CsAu2Zn (R-3m, #166)
functional: r2SCAN meta-GGA
heat of formation: -0.29 eV per atom